amorphous Ga-Zn mixed oxide with a molar Ga-to-Zn ratio of 1:1, O atom (bonded to 1 Ga and 2 Zn at 1.80 to 1.95 Å) (the 2nd highest in coupling of 3 such), defect-free, quenched sample 6 by HSE06 on r²SCAN geometries (remark: such values missed their lab check; a learned potential made the glass) → quadrupole coupling C_Q of ¹⁷O 4.91 MHz
Ga₂O₃ (amorphous), O atom (bonded to 3 Ga; 3.42 Å from the defect) at an O vacancy (charge +2; the missing O was bonded to 3 Ga; nearest metals Ga at 1.9 Å, Ga at 2.2 Å, Ga at 2.9 Å, Ga at 3.0 Å and Ga at 3.2 Å) by LAK on r²SCAN geometries (remark: such values missed their lab check; a learned potential made the glass; includes a lasting rearrangement of the glass) → quadrupole coupling C_Q of ¹⁷O 5.66 MHz
amorphous In-Zn mixed oxide with a molar In-to-Zn ratio of 1:1, O atom (bonded to 2 In and 2 Zn at 1.94 to 2.31 Å), defect-free, quenched sample 6 by HSE06 on r²SCAN geometries (remark: such values missed their lab check; a learned potential made the glass) → quadrupole coupling C_Q of ¹⁷O 3.51 MHz
amorphous InGaZnO_x (In/Ga/Zn molar ratio 2/1/2), O atom (bonded to 3 In and 1 Ga at 2.00 to 2.37 Å), defect-free, quenched sample 7 by HSE06 on r²SCAN geometries (remark: such values missed their lab check; a learned potential made the glass) → quadrupole coupling C_Q of ¹⁷O 4.37 MHz
amorphous InGaZnO_x (In/Ga/Zn molar ratio 3/2/1), O atom (bonded to 1 In and 2 Ga; 3.09 Å from the defect) at an O vacancy (charge 0; the missing O was bonded to 1 In, 1 Ga and 1 Zn; nearest metals Zn at 1.6 Å, Ga at 1.6 Å, In at 2.2 Å, Ga at 3.2 Å and Ga at 3.7 Å) by r2SCAN meta-GGA (remark: such values missed their lab check; a learned potential made the glass) → quadrupole coupling C_Q of ¹⁷O 4.88 MHz, field-gradient asymmetry η 0.74
amorphous InGaZnO_x (In/Ga/Zn molar ratio 1/1/4), O atom (bonded to 2 In and 2 Zn; 2.92 Å from the defect) at interstitial H (charge -1; as H on metal; nearest metals Zn at 1.6 Å, Zn at 1.7 Å, Ga at 3.0 Å, Ga at 3.1 Å and Zn at 3.6 Å) by HSE06 on r²SCAN geometries (remark: such values missed their lab check; a learned potential made the glass; usually not the lowest form at this charge) → quadrupole coupling C_Q of ¹⁷O -2.02 MHz
amorphous Ga-Zn mixed oxide with a molar Ga-to-Zn ratio of 1:2, O atom (bonded to 1 Ga and 3 Zn; 3.95 Å from the defect) at an O vacancy holding one H (charge +1; as H on metal; the missing O was bonded to 1 Ga and 3 Zn; nearest metals Zn at 1.8 Å, Zn at 1.9 Å, Zn at 2.8 Å, Ga at 3.0 Å and Zn at 3.2 Å) by r2SCAN meta-GGA (remark: such values missed their lab check; a learned potential made the glass; includes a lasting rearrangement of the glass) → quadrupole coupling C_Q of ¹⁷O -2.92 MHz, field-gradient asymmetry η 0.68
amorphous In-Ga mixed oxide with a molar In-to-Ga ratio of 1:1, O atom (bonded to 1 In and 2 Ga at 1.81 to 2.14 Å), defect-free, quenched sample 5 by r2SCAN meta-GGA (remark: such values missed their lab check; a learned potential made the glass) → quadrupole coupling C_Q of ¹⁷O 4.95 MHz, field-gradient asymmetry η 0.37